DFT results

formula, space group, case, functional, remark, result, expt.
beta-PbO, Pbcm, +1.2% biaxial strain in the (100) plane, DD-RSH-CAM, -, calculated electronic band gap 3.30 eV, "unstrained PbO (massicot (β), Pbcm): band gap 2.8 eV (approximate value)"
cubic TaFeCo4, F-43m, -, SCAN+rVV10, -, density of states within about 0.2 eV of the Fermi energy 1.036 states/eV per atom; spin polarisation in the vicinity of the Fermi level -56.10 %; largest local spin magnetic moment μ_spin 2.896 μB, -
trigonal HfZrSe2Te2, P-3m1, +0.5% equibiaxial strain in (0001), vdW-DF-cx, -, density of states within about 0.4 eV of the Fermi energy 0.231 states/eV per atom, -
Sc2S3, Fddd, at 1.5 GPa, DFT-PBEsol, -, hole eff. mass (directional harmonic avg.) 0.408 m_e, -
trigonal GaBN2, P3m1, +2% equibiaxial strain in (0001), QSGW, -, calculated electronic band gap 5.54 eV, -
monoclinic Ti4Co2AgIn4, P2/m, -, BEEF-vdW, -, heat of formation -0.18 eV atom⁻¹, -
orthorhombic C6H10N2O4, Ibam, at p = 6 GPa, HSE06+D3, -, calculated electronic band gap 2.24 eV, -
triclinic Bi4Ta2O11, P-1, -, DFT-r2SCAN, -, atomic volume 14.6 Å³ per atom, -
MoSn3S5Se3, Cm, -, DFT-r2SCAN, -, mean bond length between the Mo site and its 6 nearest neighbours 2.479 angstrom, -
orthorhombic RuNi3Cu4, Cmm2, -, OFR2, -, magnetic moment 0.16 μ_B/atom, -
tetragonal Mn3FeCo4, P4/mmm, -, DFT-PBEsol, without LO-TO splitting, highest phonon wavenumber at q = 0 (without LO–TO splitting) 314 cm^-1, -
rhombohedral In5N3As2, R3m, -, DFT-PBEsol, -, atomic volume 19.9 Å³ per atom, -
tetragonal Sc2NiCu2, I4/mmm, -, DFT-PBEsol, -, lowest zone-centre optic mode frequency (negative when imaginary) 125.4 cm^-1, -
monoclinic Al4PAsSb2, Cm, uniaxial [001] strain of +3%, RS-DDH, -, calculated min. direct gap 1.528 eV, -
rhombohedral ThBi, R-3m, uniaxial [0001] strain of -2%, OFR2, -, atomic volume 30.3 Å³ per atom, -
GeSi8C, R3m, -, DFT-r2SCAN, -, ρ 2.793 g/cc; average nearest-neighbor distance 2.220 angstrom; unit-cell parameter a 3.728 angstrom; c-axis lattice parameter 45.84 angstrom; mean bond length between the Ge site and its 4 nearest neighbours 2.345 angstrom, -